We ran r²SCAN+rVV10 on MnSbTe3 (C2/m, #12) (remark: doubtful) and found that its density of states within about 0.2 eV of the Fermi level is 0.238 states/eV per atom. We ran r2SCAN meta-GGA on Ta3WC2 (P-3m1) (P-3m1 order with 12% unlike pairs) and found that its density is 15.41 g/cm³, its mean distance to the nearest neighbour is 2.175 Å, its lattice constant a is 3.100 Å and its lattice constant c is 19.44 Å. We ran DFT (PBEsol) on KNaNiF4 (I4mm) (+2% uniaxial strain along [110], other dimensions held) and found that its magnetic moment is 0.29 μB/atom. We ran DFT (PBEsol) on AgCNO (R3m, #160) and found that its density is 4.268 g/cm³, its mean distance to the nearest neighbour is 1.486 Å, its lattice constant a is 3.644 Å, its lattice constant c is 15.21 Å and its mean distance from the Ag site to its 6 nearest neighbours is 2.504 Å. When zinc-blende CdO is calculated with DFT (PBEsol), the shear modulus (Hill average) is 15.77 GPa, the Young's modulus (Hill average) is 45.04 GPa, the elastic constant C11 is 113.3 GPa, the elastic constant C12 is 100.6 GPa, the elastic constant C44 is 28.45 GPa and the Poisson's ratio (Hill average) is 0.428. We ran DFT (PBE) on AlC3CaFe2 (P6_3/mmc, #194) and found that its volume is 11.4 Å³/atom. When As2BiCl2Nb (P-6m2, #187) is calculated with r²SCAN+rVV10, the density of states within about 0.2 eV of the Fermi level is 0.525 states/eV per atom. We ran SevenNet-l3i5 (machine-learned potential) on Sc2Ni2N3Cl3 (P-6m2) and found that its volume is 15.3 Å³/atom. When NbO4Y (P2_1, #4) is calculated with SevenNet-l3i5 (machine-learned potential), the lowest optical phonon at the zone centre (negative if imaginary) is 79.56 cm⁻¹. We ran SCAN on Al2CaO6Zr (R32, #155) and found that its theoretical smallest direct gap is 4.252 eV. When As4GaIn3 (R3m, #160) (+1.2% uniaxial strain along [0001]) is calculated with PET-OMAD-S (machine-learned potential), the energy relative to the unstrained cell is 1.118 meV/atom and the uniaxial stress, positive in tension is 1.090 GPa. When Ge3Ru4Sn (R3, #146) (+2.4% biaxial strain in the (0001) plane) is calculated with DFT (PBE), the energy relative to the unstrained cell is 16.78 meV/atom and the mean in-plane stress, positive in tension is 6.952 GPa. When Co3Cu (I4/mmm, #139) (-0.8% biaxial strain in the (110) plane) is calculated with MEAM (force field), the energy relative to the unstrained cell is 1.531 meV/atom and the mean in-plane stress, positive in tension is -2.702 GPa. When HfSe4Zr (C2/m, #12) is calculated with vdW-DF-cx, the lowest optical phonon at the zone centre (negative if imaginary) is 57.89 cm⁻¹. We ran DFT (PBEsol) on GeSiSn2 (P-4m2, #115) (-0.5% biaxial strain in the (001) plane) (remark: without LO-TO splitting) and found that its highest zone-center phonon is 326 cm-1. When As2BIn (P-4m2, #115) is calculated with PET-OMat-S (machine-learned potential), the elastic constant C44 is 43.01 GPa, the Poisson's ratio (Hill average) is 0.298, the Vickers hardness (empirical estimate) is 5.227 GPa, the longitudinal speed of sound in a polycrystal is 4.689 km/s, the transverse speed of sound in a polycrystal is 2.514 km/s and the elastic Debye temperature is 303.6 K.